* strontium calcium magnesium chloride (Sr2CaMgCl8) (No. 71): rSCAN (remark: doubtful: it includes the strain energy of another functional's geometry) mixing enthalpy with respect to Cmmm SrCaCl4 and Cmmm SrMgCl4 2.398 meV per atom